DFT results

monoclinic Pt₄GeSi [C2/m] by r²SCAN => D(E) averaged from about 0.2 eV below to about 0.2 eV above EF 0.235 states/eV per atom
NaCl-type InSb by GGA-PBE (remark: doubtful: the k-mesh, or the interpolation on it, may be too coarse) => D(E) averaged from about 0.2 eV below to about 0.2 eV above EF 0.624 states/eV per atom, average band velocity magnitude at EF 9.994 10⁵ m/s
L12 TaCo₃, +1.5% biaxial strain in the (110) plane, other dimensions held by optB88-vdW => D(E) averaged from about 0.2 eV below to about 0.2 eV above EF 1.087 states/eV per atom, average band velocity magnitude at EF 2.400 10⁵ m/s, strain energy 8.829 meV atom⁻¹, ⟨σ∥⟩ (tension positive) 8.389 GPa
tetragonal In₃AsSb₂ [I4/mmm], -3% biaxial strain in the (001) plane by GGA-PBEsol (remark: doubtful: the k-mesh, or the interpolation on it, may be too coarse) => D(E) averaged from about 0.2 eV below to about 0.2 eV above EF 0.568 states/eV per atom